| Compound | Theory | Remark | Thermodynamic energy threshold E_thr at 0 K [eV] |
|---|---|---|---|
| reaction Rh(NH2)3(g) + e⁻ → Rh(NH2)2⁻(g) + NH2(g) | r²SCAN-D4//ωB97X-D3(BJ) | not checked against measurements; a ground state's spin is unsure | 1.88 |
| gas-phase reaction e + Al(SiH3) → Al⁺ + SiH3 + 2e | CCSD(T)//ωB97X-D3(BJ) | not checked against measurements | 8.39 |
| the gas-phase dissociative ionization e⁻ + TeF6 → TeF5 + F⁺ + 2 e⁻ | r²SCAN-D4//ωB97X-D3(BJ) | not checked against measurements | 21.68 |
| electron ionization of gaseous P(SH)2 with neutral loss of P(SH) to leave SH⁺ and 2 free electrons | B2GP-PLYP-D3(BJ)//ωB97X-D3(BJ) | not checked against measurements; a ground state's spin is unsure | 12.99 |